- lone Zr in HfO2, 3.2 nm on 1.4 nm of SiO2: VASP (PBEsol, Makov-Payne) binding energy 0.000 eV, log10 of the threshold drift in mV -0.773, log10 of the gate leakage in A/cm² -4.05, log10 of the telegraph noise in µV 2.31